Simulation summary

Calculations on a Pb_Al center in AgAlTe2 (R3m) (1 in 7) with PET-OMat-S (machine-learned potential) yield a substitution energy of -0.16 eV.

Calculations on the (010) surface of Si2GeN4 (P21/m) (5.9 Å film) with DFT-PBEsol yield a surface energy of 2.53 J/m².